4H-carborundum [P63mc], V_Si–Mg_Si pair, 4H polytype, charge +1, spin 3/2, on the quasi-cubic site of Si and the quasi-cubic site of Si, about C1 symmetry, nucleus: Mg with 4 C at 2.10 to 2.49 Å, part of the defect, 3.6 Å from the atom with the most spin | DD-PBE0 on HSE06 geometries (remark: a state with opposed spins is lower; the ground state is unsure) | CQ(²⁵Mg): -15.0 MHz | local spin population from Voronoi analysis: 0.049 electrons
magnesium monoxide (MgO) [Fm-3m], V_O–V_O pair, charge +1, spin 1/2, about D2h symmetry, nucleus: Mg with 5 O at 2.03 to 2.10 Å, with the most spin, mean of 4 alike | PBEsol on HSE06 geometries | CQ(²⁵Mg): 4.49 MHz | local spin population from Voronoi analysis: 0.086 electrons
α-Al2O3 [R-3c], Mg on Al's site next to interstitial H, charge -1, spin 1/2, about C3 symmetry, nucleus: Mg with 1 H at 1.90 Å and 6 O at 1.99 to 2.07 Å, part of the defect, 1.9 Å from the atom with the most spin | DD-PBE0 on HSE06 geometries (remark: this charge is never the stable one) | CQ(²⁵Mg): 0.51 MHz | local spin population from Voronoi analysis: 0.006 electrons
C [Fd-3m], Mg on C's site, charge +1, spin 3/2, about Td symmetry, nucleus: Mg with 12 C at 1.87 to 2.56 Å, part of the defect, 1.87 Å from the atom with the most spin | PBEsol on HSE06 geometries | CQ(²⁵Mg): 0.00 MHz | local spin population from Voronoi analysis: 0.183 electrons
beta-gallium sesquioxide, V_O–Mg_Ga pair, charge 0, spin 1/2, on the O site with 3 Ga at a mean 1.91 Å and the Ga site with 6 O at a mean 2.00 Å, about C1 symmetry, nucleus: Mg with 5 O at 1.96 to 2.11 Å, part of the defect, 3.45 Å from the atom with the most spin | r2SCAN on HSE06 geometries (remark: this charge is never the stable one) | CQ(²⁵Mg): 12.9 MHz | local spin population from Voronoi analysis: 0.052 electrons
quartz (silicon(IV) oxide) [P3221], N_O–Mg_Si pair, charge 0, spin 1/2, about C1 symmetry, nucleus: Mg with 3 O at 1.84 to 2.30 Å and 1 N at 2.10 Å, part of the defect, 2.1 Å from the atom with the most spin | r2SCAN on HSE06 geometries | CQ(²⁵Mg): -21.2 MHz | local spin population from Voronoi analysis: -0.001 electrons
bixbyite diindium trioxide, point defect Mg_In, charge 0, spin 1/2, on the In site with 6 O at a mean 2.19 Å, about C2 symmetry, nucleus: Mg with 6 O at 2.09 to 2.17 Å, part of the defect, 2.09 Å from the atom with the most spin | DD-PBE0 on HSE06 geometries (remark: a lower, rearranged state exists; the sign means little, as η is near 1) | CQ(²⁵Mg): 4.01 MHz